Simulation summary

Task: estimate the HISS result for O_i in a-Ga-Zn-O (Ga:Zn = 1:1) (peroxo site, q = 0 geometry: d(O–Ga) = 1.91 Å, d(O–Zn) = 2.00 Å, d(O′–Ga) = 1.89 Å, d(O′–Zn) = 2.32 Å) (remark: a learned potential made the glass; not checked against measurements, and a related check on crystals missed; a single hole may be bound too weakly; one site in one model; a lower form of another sort isn't counted).
Answer: transition level ε(-1/0) measured down from the CBM 1.23 eV, transition level ε(-2/-1) measured down from the CBM 2.52 eV, transition level ε(-1/0) measured from the VBM 2.64 eV and transition level ε(-2/-1) measured from the VBM 1.35 eV

Task: estimate the DFT (r2SCAN) result for an interstitial nitrogen atom in nickel monoaluminide [Pm-3m, cubic] (in equilibrium with NH3 and H2 at 1 bar each, compound phases excluded) (remark: not checked against measurements).
Answer: log₁₀ c_eq (dissolved N atoms per host atom, T = 100 °C) -27.9, log₁₀ c_eq (dissolved N atoms per host atom, T = 400 °C) -14.8 and log₁₀ c_eq (dissolved N atoms per host atom, T = 800 °C) -8.4

Q: What does LAK on r2SCAN geometries give for an O atom (bonded to 1 In, 1 Ga and 1 Zn; 2.93 Å from the defect) at an O vacancy (charge 0; the missing O was bonded to 1 Ga and 2 Zn; nearest metals Zn at 1.5 Å, Ga at 1.7 Å, Zn at 1.9 Å, Zn at 3.2 Å and Zn at 3.5 Å) in amorphous InGaZnO4 quenched at 3 K/ps (remark: such values missed their lab check; a learned potential made the glass)?
A: The ¹⁷O QCC (C_Q) is 5.06 MHz.

Q: What does DD-PBE0 on HSE06 geometries give for a vacancy of Ge in zinc-blende SiGe [F-43m] (an ordered alloy, charge -2, spin 1, about D2d symmetry, nucleus: Si with 3 Ge at 2.43 to 2.50 Å, with the most spin, mean of 4 alike) (remark: a lower, rearranged state exists; the state is in doubt; the isotropic part lacks core polarization)?
A: The ²⁹Si Fermi contact term is -205 MHz and the anisotropic ²⁹Si hyperfine constant b (A∥ = a + 2b) is -8.04 MHz.

Task: estimate the ωB97M-V//ωB97X-D3(BJ) result for gaseous SiS (name: silicon monosulfide).
Answer: ΔE for cation relaxation from the neutral equilibrium structure -0.26 eV and ΔE_relax (anion, neutral geometry → anion geometry) -0.13 eV

Q: What does DFT (r2SCAN) give for vacancy-assisted gold migration in titanium trialuminide [I4/mmm, tetragonal] (at an Al lattice site with a paired Al vacancy, rich limits bounded by the pure elements or by spontaneously forming vacancies, no competing compounds included) (remark: this method missed its lab check; diffusion in real samples may be far faster)?
A: The Ti-rich activation energy for diffusion via equilibrium vacancies is 3.01 eV and the Al-rich activation energy for diffusion via equilibrium vacancies is 3.59 eV.

Task: estimate the ωB97M-V//ωB97X-D3(BJ) result for gaseous SiEtCl (name: chloro(ethyl)silicon).
Answer: contribution of silicon 3p atomic orbitals to the molecular orbital that loses an electron on vertical ionization 36 %, contribution of silicon 3s atomic orbitals to the molecular orbital that loses an electron on vertical ionization 22 %, contribution of carbon 2p atomic orbitals to the molecular orbital that loses an electron on vertical ionization 19 %, contribution of chlorine 3p atomic orbitals to the molecular orbital that loses an electron on vertical ionization 13 %, contribution of hydrogen 1s atomic orbitals to the molecular orbital that loses an electron on vertical ionization 5 % and hole-orbital RMS radius (vertical ionisation) 1.8 angstrom

Task: estimate the r2SCAN on r2SCAN+rVV10 geometries result for reacted C2H4 (inserted into a surface Si-N bond) on amorphous Si3N4 bearing 4.3 NH2 groups and 4.3 NH groups per square nanometer (adsorption density 0.86 nm⁻²) (remark: one small patch, and a learned potential made the glass; the surface is metastable, as it has a lower form; other products may be lower).
Answer: adsorption-induced vacuum level shift ΔE_vac (relative to the surface without adsorbate) -0.05 eV

Q: What does LC-ωPBE-D3(BJ)/SMD//B3LYP-D4 give for the aqueous cleavage of the Zr-O bond of Zr(OH)2F-OZr(OH)3 (a cluster model of ZrO2) by HF with H3O⁺ (3 further explicit waters, etchant at 1 mol/L, its parts already together, an alternative to the lowest path found, a path on which the metal first binds the new group) (remark: this method missed its lab check; the metal has fewer neighbors than in many solids, so may react far more easily than its film; the metal may hold too few waters; ωB97M-V's barriers on metals are below measured ones; forms with a further bridge, which can be much lower, were left out)?
A: The ΔG‡ at 25 °C (maximum rise in G from the reactants or any prior minimum) is 59.8 kJ mol⁻¹.

Task: estimate the PBEsol + Boltzmann transport with a constant mean free path result for Hg3La [P63/mmc, hexagonal] (r2SCAN-relaxed structure) (remark: not checked against measurements).
Answer: transverse orbital magnetoresistance Δρ/ρ at Bλ = 100 T nm (averaged over three axes) 3.5 %, transverse orbital magnetoresistance Δρ/ρ at Bλ = 1000 T nm (averaged over three axes) 79 %, three-axis-averaged longitudinal orbital magnetoresistance at Bλ = 100 T·nm 1.9 % and three-axis-averaged longitudinal orbital magnetoresistance at Bλ = 1000 T·nm 28 %

Task: estimate the HISS result for O_i point defect near the interface of a-Al2O3 on a-InGaZnO4 (z = 1.5 Å into a-InGaZnO4 (z = 0 at interface 1), nearest bonded atoms 1 O at q = +2, 1 Al and 1 Ga at q = -2, ε_F = ε_VBM of a-InGaZnO4, μ set by molecular O2) (remark: one site in one model; includes a wider rearrangement of the stack; the defect moves or rebonds away from this site; not converged with the cell's size; its depth differs with its charge; not checked against measurements).
Answer: defect formation energy in charge state -2 4.39 eV

Q: What does ωB97M-V//r2SCAN+rVV10 give for the reaction Si* + ZrCl4(g) → [1 Zr in Si's place]* + SiCl4(g) at a top Si atom (originally bonded to 4 O) on amorphous SiO2 with 1.4 free OH per nm² (1.45 nm² cell) (remark: not checked against measurements; one patch of a glass that a learned potential made; the site is in a strained three-membered ring; the surface is metastable, as it has a lower form)?
A: The reaction energy for the conversion step is 0.80 eV.

Q: What does hybrid DFT (HSE06) give for interstitial Mo in tetragonal BaTiO3 [P4mm] (remark: the perfect host is probably unstable at 0 K)?
A: The nearest-neighbour distance d_NN of Mo (neighbour: O), charge +6 is 1.75 angstrom, the nearest-neighbour distance d_NN of Mo (neighbour: O), charge +5 is 1.82 angstrom, the nearest-neighbour distance d_NN of Mo (neighbour: O), charge +4 is 1.89 angstrom, the nearest-neighbour distance d_NN of Mo (neighbour: O), charge +3 is 1.96 angstrom, the nearest-neighbour distance d_NN of Mo (neighbour: O), charge +2 is 2.03 angstrom and the nearest-neighbour distance d_NN of Mo (neighbour: O), charge +1 is 2.07 angstrom.

Q: What does r2SCAN+rVV10 give for a polar o-phase (Pca21) HfO2 (011) film with 8 layers of metal ions and vacuum on both sides (c-axis polarization, 37 Å² cell, 3 H2O added to each surface, 1 H⁺ relocated from the positively poled to the negatively poled surface) (remark: not checked against measurements)?
A: The ⟨d(M–H2O)⟩ for H2O bound to 1 cation on the P+ face is 2.16 angstrom and the mean Bader charge on H2O bonded to 1 cation at the positive polar face is 0.01 e.

Q: What does RPBE give for a near-interface N dangling bond back-bonded to two Si for Si3N4 on polar Al0.25Ga0.75N faces (4.8 Å into the amorphous Si3N4 from interface 2, the N face, (000-1), of Al0.25Ga0.75N against Si3N4, total charge 0, reaction: N• + H2 → N-H + H) (remark: one path at one site in one model; not checked against measurements)?
A: The activation barrier in the forward direction is 0.01 eV, the reverse reaction barrier is 0.26 eV and the reaction energy is -0.25 eV.

Task: estimate the r2SCAN-D4//ωB97X-D3(BJ) result for gaseous Ru(acac)(CO)⁻ (triplet, anion of: (acetylacetonato)(carbonyl)ruthenium) (remark: the singlet is spin-contaminated, so the true gap may differ much; a ground state's spin is unsure).
Answer: electronic energy difference (singlet minus triplet) 0.04 eV